Relaxed structures from a DFT study of interstitial H near the interface of pseudomorphic Ge on Si(001)

They can include metastable forms and reference structures, such as a clean host or a free molecule. Learned potentials proposed many of the starting structures, and made any amorphous part.

A periodic cell (Ge120HSi120, charge -1), relaxed in r2SCAN:
241
Lattice="12.174 0 0 0 12.174 0 0 0 33.8162" pbc="T T T"
Ge 7.912 0.608 0.717
Ge 11.564 1.827 0.716
Ge 3.042 3.044 0.717
Ge 6.695 4.261 0.716
Ge 10.347 5.479 0.717
Ge 1.825 6.696 0.716
Ge 5.477 7.913 0.716
Ge 9.129 9.13 0.716
Ge 0.608 10.349 0.717
Ge 4.26 11.565 0.716
Ge -0.001 0.001 2.18
Ge 3.651 1.218 2.18
Ge 7.303 2.435 2.18
Ge 10.955 3.653 2.18
Ge 2.433 4.871 2.18
Ge 6.086 6.087 2.179
Ge 9.738 7.305 2.18
Ge 1.216 8.523 2.18
Ge 4.868 9.74 2.18
Ge 8.52 10.956 2.18
Ge 1.825 0.611 3.637
Ge 5.476 1.827 3.637
Ge 9.129 3.045 3.637
Ge 0.607 4.263 3.637
Ge 4.259 5.48 3.636
Ge 7.911 6.697 3.637
Ge 11.564 7.915 3.637
Ge 3.042 9.133 3.637
Ge 6.694 10.349 3.637
Ge 10.346 11.567 3.636
Ge 6.084 0.002 5.097
Ge 9.736 1.218 5.096
Ge 1.216 2.437 5.097
Ge 4.866 3.654 5.096
Ge 8.52 4.871 5.096
Ge 12.172 6.09 5.097
Ge 3.652 7.306 5.096
Ge 7.302 8.524 5.097
Ge 10.956 9.742 5.096
Ge 2.434 10.959 5.098
Ge 7.909 0.612 6.556
Ge 11.563 1.827 6.553
Ge 3.042 3.046 6.557
Ge 6.692 4.265 6.554
Ge 10.345 5.482 6.554
Ge 1.827 6.697 6.553
Ge 5.476 7.917 6.557
Ge 9.129 9.136 6.553
Ge 0.608 10.35 6.556
Ge 4.259 11.568 6.558
Ge 12.173 0.004 8.016
Ge 3.65 1.221 8.018
Ge 7.298 2.44 8.014
Ge 10.953 3.654 8.011
Ge 2.434 4.873 8.017
Ge 6.085 6.09 8.016
Ge 9.737 7.311 8.013
Ge 1.22 8.523 8.014
Ge 4.868 9.743 8.019
Ge 8.517 10.96 8.015
Ge 1.824 0.611 9.477
Ge 5.475 1.831 9.478
Ge 9.124 3.053 9.468
Ge 0.605 4.259 9.47
Ge 4.259 5.484 9.478
Ge 7.91 6.707 9.472
Ge 11.567 7.914 9.468
Ge 3.042 9.134 9.478
Ge 6.693 10.353 9.479
Ge 10.344 11.571 9.471
Ge 6.084 0.005 10.939
Ge 9.73 1.228 10.925
Ge 1.218 2.439 10.936
Ge 4.866 3.658 10.939
Ge 8.521 4.882 10.93
Ge 12.167 6.083 10.927
Ge 3.653 7.31 10.941
Ge 7.298 8.527 10.941
Ge 10.96 9.742 10.924
Ge 2.434 10.96 10.939
Ge 7.915 0.613 12.392
Ge 11.555 1.834 12.382
Ge 3.043 3.044 12.401
Ge 6.696 4.28 12.388
Ge 10.345 5.482 12.395
Ge 1.816 6.691 12.382
Ge 5.47 7.931 12.409
Ge 9.139 9.132 12.382
Ge 0.604 10.348 12.391
Ge 4.261 11.564 12.4
Ge 12.164 0.01 13.838
Ge 7.31 2.453 13.838
Ge 1.215 8.514 13.838
Ge 8.523 10.95 13.839
Ge 3.654 1.219 13.862
Ge 10.958 3.656 13.855
Ge 2.434 4.877 13.855
Ge 6.078 6.096 13.862
Ge 9.73 7.308 13.854
Ge 4.862 9.753 13.882
Ge 1.798 0.638 15.298
Ge 5.487 1.868 15.299
Ge 9.131 3.047 15.311
Ge 0.609 4.272 15.315
Ge 4.25 5.496 15.324
Ge 7.905 6.707 15.319
Ge 11.56 7.92 15.303
Ge 3.011 9.146 15.316
Ge 6.708 10.374 15.315
Ge 10.345 11.567 15.302
Ge 6.144 0.066 16.744
Ge 2.348 10.977 16.745
Ge 9.758 1.222 16.773
Ge 1.234 2.457 16.783
Ge 4.858 3.666 16.783
Ge 8.516 4.872 16.775
Ge 12.168 6.099 16.774
Ge 3.64 7.326 16.782
Ge 7.284 8.534 16.78
Ge 10.937 9.738 16.771
H 4.786 9.988 17.024
Si 4.363 11.257 17.949
Si 7.937 0.628 18.182
Si 11.581 1.829 18.175
Si 3.067 2.996 18.205
Si 6.697 4.249 18.181
Si 10.345 5.478 18.176
Si 1.825 6.687 18.18
Si 5.468 7.918 18.191
Si 9.118 9.123 18.175
Si 0.574 10.355 18.182
Si 3.7 1.074 19.428
Si 0.003 0.007 19.545
Si 7.3 2.43 19.544
Si 10.957 3.651 19.531
Si 2.442 4.849 19.521
Si 6.087 6.076 19.523
Si 9.737 7.303 19.534
Si 1.22 8.524 19.529
Si 8.516 10.955 19.531
Si 4.881 9.697 19.608
Si 1.869 0.611 20.855
Si 5.441 1.801 20.856
Si 9.129 3.045 20.895
Si 0.616 4.251 20.89
Si 4.263 5.465 20.889
Si 7.91 6.689 20.892
Si 11.569 7.912 20.889
Si 3.034 9.12 20.923
Si 6.705 10.347 20.922
Si 10.343 11.568 20.892
Si 1.225 2.412 22.236
Si 4.872 3.629 22.235
Si 0.003 6.08 22.248
Si 2.428 10.965 22.25
Si 6.085 0.012 22.251
Si 9.736 1.218 22.256
Si 8.523 4.87 22.256
Si 3.647 7.285 22.258
Si 7.315 8.514 22.261
Si 10.957 9.739 22.25
Si 7.909 0.612 23.614
Si 11.571 1.823 23.605
Si 3.044 3.034 23.601
Si 6.69 4.255 23.604
Si 10.352 5.475 23.613
Si 1.824 6.682 23.617
Si 5.478 7.906 23.609
Si 9.138 9.123 23.618
Si 0.608 10.35 23.611
Si 4.261 11.562 23.606
Si 3.651 1.213 24.969
Si 7.304 2.437 24.974
Si 10.959 3.646 24.97
Si 2.434 4.855 24.972
Si 6.088 6.081 24.969
Si 9.746 7.3 24.977
Si 1.218 8.518 24.968
Si 4.869 9.736 24.967
Si 8.521 10.955 24.97
Si 12.17 12.172 24.973
Si 1.825 0.605 26.33
Si 5.476 1.824 26.33
Si 9.131 3.043 26.332
Si 0.609 4.253 26.333
Si 4.261 5.473 26.329
Si 7.913 6.692 26.33
Si 11.57 7.91 26.335
Si 3.044 9.127 26.329
Si 6.695 10.345 26.329
Si 10.345 11.564 26.332
Si 9.738 1.216 27.692
Si 1.216 2.429 27.694
Si 4.869 3.649 27.692
Si 8.523 4.868 27.693
Si 0.003 6.082 27.693
Si 3.652 7.3 27.689
Si 7.305 8.519 27.69
Si 10.957 9.737 27.692
Si 2.434 10.953 27.69
Si 6.086 12.171 27.69
Si 5.478 7.91 29.05
Si 7.911 0.607 29.051
Si 11.564 1.823 29.053
Si 3.043 3.041 29.052
Si 6.695 4.259 29.051
Si 10.349 5.477 29.052
Si 1.828 6.693 29.052
Si 9.13 9.129 29.051
Si 0.609 10.346 29.052
Si 4.26 11.563 29.05
Si 3.652 1.215 30.412
Si 7.303 2.433 30.412
Si 10.956 3.65 30.413
Si 2.435 4.867 30.413
Si 6.086 6.085 30.412
Si 9.739 7.303 30.412
Si 1.217 8.52 30.412
Si 4.869 9.737 30.411
Si 8.521 10.955 30.412
Si -0.001 12.172 30.413
Si 1.825 0.608 31.774
Si 5.477 1.825 31.773
Si 9.13 3.042 31.773
Si 0.608 4.26 31.774
Si 4.261 5.477 31.774
Si 7.912 6.695 31.773
Si 11.565 7.913 31.773
Si 3.043 9.13 31.773
Si 6.695 10.347 31.773
Si 10.347 11.564 31.774
Si 6.086 -0.001 33.129
Si 9.738 1.217 33.129
Si 1.217 2.434 33.129
Si 4.869 3.651 33.13
Si 8.521 4.869 33.129
Si -0.001 6.087 33.129
Si 3.651 7.304 33.129
Si 7.303 8.521 33.129
Si 10.956 9.739 33.13
Si 2.434 10.956 33.129

A periodic cell (Ge120HSi120, charge -1), relaxed in r2SCAN:
241
Lattice="12.174 0 0 0 12.174 0 0 0 33.8162" pbc="T T T"
Ge 7.91 0.608 0.718
Ge 11.563 1.825 0.718
Ge 3.04 3.043 0.718
Ge 6.692 4.26 0.718
Ge 10.344 5.477 0.717
Ge 1.823 6.695 0.717
Ge 5.475 7.912 0.718
Ge 9.128 9.13 0.717
Ge 0.606 10.347 0.718
Ge 4.259 11.564 0.718
Ge 12.171 -0.001 2.181
Ge 3.648 1.216 2.18
Ge 7.3 2.434 2.181
Ge 10.952 3.651 2.181
Ge 2.431 4.869 2.182
Ge 6.083 6.086 2.181
Ge 9.735 7.303 2.18
Ge 1.214 8.52 2.181
Ge 4.866 9.738 2.181
Ge 8.518 10.955 2.181
Ge 1.823 0.606 3.637
Ge 5.473 1.826 3.637
Ge 9.126 3.043 3.637
Ge 0.604 4.26 3.638
Ge 4.256 5.478 3.639
Ge 7.909 6.696 3.637
Ge 11.561 7.91 3.636
Ge 3.039 9.129 3.638
Ge 6.692 10.346 3.638
Ge 10.344 11.564 3.637
Ge 9.733 1.216 5.096
Ge 1.214 2.433 5.095
Ge 4.865 3.652 5.098
Ge 8.517 4.87 5.096
Ge 12.169 6.086 5.099
Ge 3.647 7.303 5.1
Ge 7.298 8.52 5.099
Ge 10.95 9.736 5.095
Ge 2.429 10.954 5.098
Ge 6.08 12.173 5.095
Ge 7.904 0.608 6.553
Ge 11.561 1.824 6.551
Ge 3.038 3.042 6.556
Ge 6.692 4.264 6.555
Ge 10.342 5.478 6.556
Ge 1.821 6.694 6.558
Ge 5.472 7.913 6.559
Ge 9.125 9.129 6.556
Ge 0.601 10.342 6.554
Ge 4.255 11.562 6.556
Ge 3.645 1.214 8.014
Ge 7.3 2.437 8.011
Ge 10.955 3.649 8.011
Ge 2.43 4.868 8.017
Ge 6.081 6.086 8.02
Ge 9.731 7.303 8.018
Ge 1.21 8.52 8.019
Ge 4.862 9.738 8.021
Ge 8.508 10.956 8.013
Ge 12.161 12.168 8.009
Ge 1.814 0.598 9.464
Ge 5.473 1.829 9.466
Ge 9.13 3.04 9.468
Ge 0.603 4.261 9.475
Ge 4.254 5.476 9.478
Ge 7.906 6.696 9.48
Ge 11.557 7.91 9.477
Ge 3.035 9.129 9.479
Ge 6.689 10.345 9.48
Ge 10.332 11.566 9.469
Ge 6.08 0.008 10.926
Ge 9.732 1.217 10.936
Ge 1.208 2.423 10.921
Ge 4.87 3.649 10.933
Ge 8.521 4.862 10.926
Ge 12.171 6.086 10.939
Ge 3.651 7.304 10.938
Ge 7.287 8.516 10.946
Ge 10.934 9.741 10.928
Ge 2.431 10.96 10.934
Ge 7.905 0.605 12.393
Ge 11.559 1.829 12.394
Ge 3.033 3.028 12.375
Ge 6.697 4.27 12.386
Ge 10.339 5.478 12.392
Ge 1.823 6.697 12.399
Ge 5.465 7.907 12.415
Ge 9.12 9.124 12.401
Ge 0.587 10.355 12.375
Ge 4.268 11.557 12.386
Ge 3.649 1.21 13.845
Ge 7.294 2.436 13.847
Ge 2.398 4.837 13.835
Ge 1.168 8.53 13.838
Ge 12.167 0.001 13.853
Ge 10.942 3.653 13.856
Ge 6.067 6.072 13.87
Ge 9.722 7.293 13.865
Ge 4.85 9.738 13.868
Ge 8.508 10.954 13.859
Ge 1.819 0.624 15.309
Ge 5.476 1.812 15.309
Ge 9.117 3.038 15.31
Ge 0.583 4.278 15.318
Ge 4.234 5.39 15.275
Ge 7.894 6.688 15.32
Ge 11.549 7.902 15.321
Ge 2.972 9.188 15.275
Ge 6.686 10.331 15.319
Ge 10.342 11.559 15.311
H 5.294 7.849 15.53
Ge 3.926 7.396 16.555
Ge 9.738 1.215 16.772
Ge 1.213 2.45 16.77
Ge 4.858 3.622 16.783
Ge 8.534 4.87 16.777
Ge 0.049 6.112 16.802
Ge 7.319 8.52 16.787
Ge 10.971 9.743 16.78
Ge 2.414 10.978 16.783
Ge 6.094 12.165 16.772
Si 1.96 6.742 18.102
Si 7.914 0.608 18.181
Si 11.565 1.826 18.176
Si 3.033 3.046 18.193
Si 6.694 4.265 18.172
Si 10.371 5.486 18.17
Si 5.523 7.928 18.232
Si 9.15 9.135 18.182
Si 0.613 10.344 18.194
Si 4.262 11.562 18.173
Si 12.171 -0.001 19.537
Si 3.646 1.212 19.533
Si 7.304 2.44 19.53
Si 10.963 3.657 19.531
Si 2.427 4.905 19.508
Si 9.755 7.306 19.534
Si 1.234 8.49 19.509
Si 8.529 10.957 19.536
Si 6.092 6.08 19.554
Si 4.868 9.747 19.555
Si 1.824 0.606 20.898
Si 5.476 1.827 20.891
Si 9.133 3.047 20.89
Si 0.624 4.263 20.883
Si 4.252 5.472 20.891
Si 7.927 6.692 20.895
Si 11.583 7.917 20.887
Si 3.032 9.13 20.893
Si 6.7 10.357 20.898
Si 10.347 11.57 20.901
Si 0.007 6.087 22.248
Si 3.654 7.304 22.248
Si 7.308 8.522 22.25
Si 6.091 0.006 22.257
Si 9.74 1.223 22.256
Si 1.217 2.438 22.252
Si 4.866 3.652 22.252
Si 8.531 4.87 22.258
Si 10.958 9.736 22.253
Si 2.43 10.953 22.257
Si 7.915 0.615 23.618
Si 11.568 1.828 23.616
Si 3.043 3.041 23.615
Si 6.696 4.261 23.61
Si 10.358 5.479 23.613
Si 1.829 6.694 23.612
Si 5.48 7.913 23.608
Si 9.131 9.133 23.613
Si 0.605 10.348 23.617
Si 4.261 11.565 23.611
Si 12.171 0 24.975
Si 3.652 1.216 24.974
Si 7.305 2.44 24.976
Si 10.962 3.654 24.976
Si 2.437 4.869 24.973
Si 6.088 6.088 24.971
Si 9.742 7.305 24.971
Si 1.217 8.52 24.973
Si 4.871 9.739 24.97
Si 8.521 10.958 24.974
Si 1.825 0.607 26.334
Si 5.478 1.827 26.334
Si 9.133 3.046 26.334
Si 0.612 4.261 26.336
Si 4.263 5.478 26.332
Si 7.915 6.696 26.331
Si 11.566 7.913 26.333
Si 3.044 9.13 26.331
Si 6.695 10.349 26.333
Si 10.346 11.565 26.335
Si 6.086 0 27.694
Si 9.738 1.218 27.694
Si 1.218 2.434 27.695
Si 4.87 3.652 27.694
Si 8.522 4.871 27.695
Si 0 6.087 27.695
Si 3.652 7.304 27.693
Si 7.305 8.522 27.692
Si 10.956 9.738 27.695
Si 2.434 10.955 27.693
Si 7.912 0.609 29.053
Si 11.565 1.826 29.054
Si 3.043 3.043 29.054
Si 6.696 4.261 29.054
Si 10.348 5.479 29.055
Si 1.826 6.696 29.054
Si 5.478 7.913 29.052
Si 9.13 9.13 29.054
Si 0.608 10.347 29.054
Si 4.259 11.565 29.053
Si -0.001 0 30.414
Si 3.651 1.217 30.415
Si 7.303 2.434 30.414
Si 10.955 3.652 30.414
Si 2.433 4.87 30.414
Si 6.086 6.087 30.414
Si 9.738 7.304 30.415
Si 1.216 8.521 30.414
Si 4.869 9.739 30.413
Si 8.521 10.956 30.413
Si 1.824 0.609 31.775
Si 5.477 1.826 31.776
Si 9.129 3.043 31.775
Si 0.607 4.261 31.775
Si 4.259 5.478 31.775
Si 7.911 6.695 31.775
Si 11.564 7.913 31.775
Si 3.042 9.13 31.775
Si 6.694 10.347 31.774
Si 10.346 11.565 31.774
Si 6.085 -0.001 33.13
Si 9.737 1.216 33.131
Si 1.215 2.434 33.131
Si 4.867 3.652 33.131
Si 8.519 4.868 33.13
Si 12.171 6.086 33.131
Si 3.65 7.304 33.13
Si 7.302 8.521 33.13
Si 10.955 9.739 33.13
Si 2.433 10.956 33.131

A periodic cell (Ge120HSi120, net moment 1 μB), relaxed in r2SCAN:
241
Lattice="12.174 0 0 0 12.174 0 0 0 33.8162" pbc="T T T"
Ge 7.914 0.605 0.711
Ge 11.566 1.823 0.711
Ge 3.044 3.04 0.711
Ge 6.695 4.258 0.711
Ge 10.347 5.475 0.711
Ge 1.826 6.692 0.711
Ge 5.478 7.909 0.712
Ge 9.13 9.127 0.711
Ge 0.609 10.344 0.71
Ge 4.261 11.561 0.712
Ge 3.65 1.213 2.173
Ge 7.302 2.431 2.172
Ge 10.954 3.648 2.172
Ge 2.433 4.865 2.172
Ge 6.084 6.082 2.174
Ge 9.736 7.3 2.173
Ge 1.215 8.517 2.174
Ge 4.867 9.734 2.175
Ge 8.519 10.952 2.174
Ge 12.172 12.169 2.171
Ge 1.823 0.602 3.628
Ge 5.476 1.822 3.629
Ge 9.126 3.04 3.628
Ge 0.606 4.256 3.628
Ge 4.257 5.474 3.63
Ge 7.91 6.693 3.629
Ge 11.562 7.908 3.629
Ge 3.04 9.125 3.63
Ge 6.692 10.343 3.631
Ge 10.346 11.561 3.627
Ge 9.732 1.212 5.084
Ge 1.212 2.427 5.085
Ge 4.865 3.647 5.087
Ge 8.517 4.866 5.086
Ge 12.169 6.08 5.086
Ge 3.646 7.298 5.09
Ge 7.298 8.516 5.089
Ge 10.951 9.735 5.086
Ge 2.43 10.951 5.089
Ge 6.081 12.169 5.088
Ge 7.907 0.604 6.545
Ge 11.555 1.821 6.543
Ge 3.037 3.035 6.543
Ge 6.69 4.26 6.544
Ge 10.345 5.469 6.544
Ge 1.819 6.688 6.547
Ge 5.471 7.908 6.548
Ge 9.126 9.126 6.545
Ge 0.602 10.341 6.547
Ge 4.255 11.561 6.549
Ge 3.644 1.213 8.007
Ge 7.299 2.434 7.999
Ge 10.945 3.641 8.006
Ge 2.425 4.858 8.001
Ge 6.078 6.081 8.006
Ge 9.738 7.296 7.997
Ge 1.205 8.514 8.006
Ge 4.863 9.735 8.007
Ge 8.511 10.951 8.003
Ge 12.162 12.169 8
Ge 1.81 0.604 9.463
Ge 5.473 1.832 9.46
Ge 9.119 3.032 9.47
Ge 0.6 4.248 9.463
Ge 4.249 5.467 9.461
Ge 7.915 6.685 9.455
Ge 11.552 7.908 9.469
Ge 3.033 9.124 9.464
Ge 6.688 10.342 9.47
Ge 10.335 11.56 9.466
Ge 6.09 0.012 10.913
Ge 9.724 1.204 10.932
Ge 1.208 2.426 10.929
Ge 4.863 3.649 10.929
Ge 8.517 4.865 10.922
Ge 12.168 6.075 10.917
Ge 3.639 7.293 10.916
Ge 7.319 8.509 10.912
Ge 10.935 9.738 10.927
Ge 2.412 10.951 10.918
Ge 7.906 0.567 12.413
Ge 11.549 1.818 12.392
Ge 3.038 3.032 12.391
Ge 6.693 4.263 12.387
Ge 10.347 5.471 12.382
Ge 1.815 6.686 12.381
Ge 5.486 7.892 12.353
Ge 9.103 9.151 12.413
Ge 0.585 10.338 12.387
Ge 4.251 11.578 12.354
Ge 3.633 1.201 13.85
Ge 7.304 2.429 13.831
Ge 2.43 4.865 13.844
Ge 9.736 7.3 13.831
Ge 1.193 8.507 13.836
Ge 4.835 9.723 13.763
Ge 12.122 12.154 13.847
Ge 10.949 3.649 13.85
Ge 6.081 6.088 13.85
Ge 8.37 10.901 13.918
Ge 1.791 0.596 15.307
Ge 5.474 1.848 15.294
Ge 9.126 3.027 15.31
Ge 0.607 4.258 15.306
Ge 4.252 5.483 15.306
Ge 7.932 6.671 15.295
Ge 11.551 7.903 15.304
Ge 3.029 9.126 15.27
Ge 10.274 11.531 15.307
Ge 6.376 10.237 15.594
H 5.061 9.797 16.49
Ge 6.111 0.109 16.83
Ge 9.76 1.21 16.772
Ge 1.228 2.437 16.77
Ge 4.874 3.664 16.771
Ge 8.533 4.856 16.773
Ge 0.011 6.088 16.769
Ge 3.671 7.322 16.757
Ge 7.393 8.443 16.831
Ge 10.98 9.74 16.768
Ge 2.461 10.957 16.756
Si 7.953 0.639 18.205
Si 11.582 1.825 18.176
Si 3.053 3.043 18.178
Si 6.704 4.262 18.181
Si 10.362 5.475 18.176
Si 1.845 6.701 18.166
Si 5.507 7.896 18.179
Si 9.189 9.121 18.205
Si 0.635 10.353 18.167
Si 4.275 11.594 18.178
Si 3.645 1.222 19.547
Si 10.965 3.649 19.533
Si 2.444 4.872 19.528
Si 6.086 6.076 19.548
Si 1.232 8.523 19.525
Si 4.891 9.744 19.509
Si 8.534 10.955 19.535
Si 0.013 12.172 19.53
Si 7.317 2.45 19.552
Si 9.765 7.291 19.552
Si 1.826 0.614 20.905
Si 5.482 1.828 20.897
Si 9.143 3.054 20.907
Si 0.619 4.261 20.892
Si 4.265 5.466 20.904
Si 7.922 6.691 20.897
Si 11.59 7.908 20.902
Si 3.065 9.133 20.879
Si 6.703 10.346 20.891
Si 10.36 11.565 20.892
Si 3.663 7.306 22.248
Si 2.446 10.953 22.248
Si 6.096 -0.001 22.251
Si 9.749 1.217 22.255
Si 1.22 2.438 22.26
Si 4.875 3.646 22.264
Si 8.535 4.876 22.265
Si 0.017 6.083 22.26
Si 7.314 8.521 22.251
Si 10.969 9.738 22.253
Si 7.921 0.608 23.611
Si 11.57 1.828 23.618
Si 3.049 3.039 23.62
Si 6.704 4.261 23.617
Si 10.362 5.481 23.62
Si 1.842 6.695 23.615
Si 5.488 7.912 23.61
Si 9.14 9.13 23.611
Si 0.621 10.346 23.611
Si 4.269 11.563 23.611
Si 3.658 1.212 24.975
Si 7.312 2.433 24.974
Si 10.962 3.652 24.978
Si 2.445 4.869 24.976
Si 6.094 6.087 24.974
Si 9.748 7.307 24.975
Si 1.225 8.52 24.973
Si 4.877 9.737 24.971
Si 8.529 10.955 24.971
Si 0.009 12.172 24.972
Si 1.832 0.605 26.334
Si 5.485 1.823 26.332
Si 9.136 3.043 26.335
Si 0.616 4.26 26.334
Si 4.269 5.477 26.334
Si 7.92 6.695 26.332
Si 11.573 7.914 26.334
Si 3.051 9.129 26.331
Si 6.703 10.346 26.33
Si 10.355 11.563 26.33
Si 9.745 1.215 27.691
Si 1.223 2.433 27.692
Si 4.876 3.649 27.692
Si 8.526 4.869 27.693
Si 0.005 6.086 27.693
Si 3.657 7.303 27.692
Si 7.31 8.52 27.692
Si 10.962 9.739 27.693
Si 2.44 10.953 27.693
Si 6.093 12.171 27.691
Si 7.918 0.606 29.05
Si 11.57 1.824 29.051
Si 3.049 3.041 29.051
Si 6.7 4.258 29.052
Si 10.352 5.476 29.051
Si 1.831 6.694 29.051
Si 5.483 7.911 29.051
Si 9.135 9.129 29.051
Si 0.614 10.346 29.052
Si 4.266 11.563 29.051
Si 3.656 1.214 30.41
Si 7.308 2.431 30.41
Si 10.959 3.649 30.41
Si 2.438 4.867 30.41
Si 6.089 6.084 30.41
Si 9.742 7.302 30.41
Si 1.22 8.519 30.411
Si 4.873 9.736 30.41
Si 8.525 10.954 30.411
Si 0.004 12.172 30.411
Si 1.829 0.606 31.771
Si 5.481 1.823 31.77
Si 9.133 3.04 31.77
Si 0.611 4.258 31.77
Si 4.263 5.476 31.77
Si 7.915 6.693 31.77
Si 11.567 7.91 31.77
Si 3.046 9.127 31.77
Si 6.698 10.345 31.771
Si 10.351 11.562 31.77
Si 9.74 1.214 33.125
Si 1.219 2.432 33.125
Si 4.87 3.649 33.124
Si 8.522 4.866 33.125
Si 0 6.083 33.125
Si 3.652 7.301 33.126
Si 7.304 8.518 33.125
Si 10.957 9.736 33.125
Si 2.436 10.953 33.125
Si 6.088 12.17 33.125
